First-principles data

| Crystal | Symmetry | Theory | Volume [Å³ per atom] |
|---|---|---|---|
| MgZn$_2$Se$_2$Te | No. 8 | HISS | 25.9 |